DFT results

Within rev-vdW-DF2//r2SCAN+rVV10, the reaction P2(g) → P2* (adsorption of a growth species) on GaSb(110) clean surface (surface cell area 1.58 nm²) (remark: not checked against measurements; includes a rearrangement of the surface) is found to have an adsorption energy E_ad (more negative means stronger binding) of -1.17 eV.